DFT results

At the WC level, FePtNi (P3m1) (-1% biaxial strain in the (0001) plane) shows a magnetic moment per atom of 1.23 μB/atom.